DFT results

Calculations on CuCo2O4 [No. 141] with r²SCAN+U yield a formation energy of -1.1 eV atom⁻¹.

With r²SCAN, from the optical spectrum, we obtain for Sc2SnSb [No. 63] a free-carrier plasma frequency ωp of 2.64 eV.

With perturbation theory (r²SCAN), we obtain for Ag2ZnGeTe4 [I-4] an electronic contribution to the dielectric constant as entered in AMSET of 11.8.

Calculations on YCo2Ga3 [No. 63] (wavelength: 633, thickness: 10) with r²SCAN, for the best-conducting or the mean polarisation (remark: above a zero of ε1 at 0.30 eV that is too damped to count) yield a lowest plasmon excitation energy (polarization-averaged or polarized along the best-conducting direction) of 14.83 eV.

With r2SCAN meta-GGA, we obtain for ordered Mg0.8Cd0.2Se [No. 156] a r2SCAN-BTE κl ∥ a at 300 K of 10.94 W/mK, a BTE-calculated b-direction phonon thermal conductivity κph at 300 K in r2SCAN of 10.94 W/mK, a κL along c at 300 K (r2SCAN-BTE) of 4.17 W/mK, a r2SCAN BTE mean free path Λ50 at 50% thermal conductivity accumulation at 300 K of 56.4 nm, a mean κ_lat at 300 K with no phonon–isotope scattering (r2SCAN phonon BTE) of 9.27 W/mK and a r2SCAN BTE 4ph share of heat-carrying phonon scattering at T = 300 K of 16.5 %.

With Boltzmann equation in r²SCAN, with Hg's mass set to 65.4, we obtain for Li2HgSiTe4 [I-42m] (temperature: 300, mass of: Hg, mass: 65.4) a coherence fraction κC/(κP + κC) at 300 K from r2SCAN BTE calculations with one element's mass modified of 3.84 %, a four-phonon contribution to the total scattering rate of heat-carrying phonons at 300 K with one element's mass modified (BTE, r2SCAN) of 21.4 %, a phonon mean free path at 50% cumulative lattice thermal conductivity at 300 K (BTE, r2SCAN, one element's mass changed) of 37.8 nm, a BTE-calculated LTC along the a axis at 300 K using r2SCAN with one element assigned a different mass of 2.71 W/mK, a b-axis lattice thermal conductivity at 300 K (BTE, r2SCAN) with the atomic mass of one element changed of 2.71 W/mK and a lattice thermal conductivity along the c axis at 300 K (BTE, r2SCAN, one element's mass modified) of 1.77 W/mK.

With r²SCAN+U, we obtain for Cu2Nb2O7 [No. 2] a formation energy of -2.1 eV atom⁻¹.

Calculations on CuAl2-type FeGe2 with r2SCAN meta-GGA yield a formation energy of 0.1 eV atom⁻¹.